{"formula": "SrRu₂Zn₂B", "sg": "No. 123", "xc": "DFT (r2SCAN)", "permittivity at 633 nm (ε1)": 4.5, "permittivity at 633 nm (ε2)": 8.0}
{"formula": "colusite Cu₁₃Ge₃WS₁₆", "xc": "DFT (r2SCAN)", "permittivity at 633 nm (ε1)": 9.7, "permittivity at 633 nm (ε2)": 6.5}